Computed values

PET-MAD-S 1.6+D3(BJ) (machine-learned potential) gives RbAgF6 (R-3) a lowest optical-branch frequency at the BZ center (negative for an imaginary mode) of 90.44 1/cm.
DFT-r2SCAN gives YSc2Sb3 (I4/mmm) a N(E) within ~0.2 eV of E_F of 0.130 states/eV per atom, a Hill shear modulus of 39.94 GPa, a VRH Young's modulus of 99.90 GPa, a stiffness matrix element C11 of 115.9 GPa, a stiffness matrix element C12 of 60.14 GPa and a stiffness matrix element C13 of 23.09 GPa.
DFT-r2SCAN gives Au2ZnSiSe4 (Pmn21) (uniaxial strain ∥ [001]: -1%) (remark: doubtful) a hole effective mass (harmonic mean over directions) of 0.647 m_e.
DFT-r2SCAN gives Ba6Bi3N2 (I4/mmm) (uniaxial strain ∥ [110]: -2%) an a-axis lattice constant of 5.330 angstrom, a length of lattice vector c of 28.95 angstrom, a mass density of 5.974 g/cm3, an avg. NN distance r_NN of 2.914 angstrom, a shortest Bi nearest-neighbour distance of 3.644 angstrom and a longest Bi–X distance (X = first-shell neighbor) of 4.288 angstrom.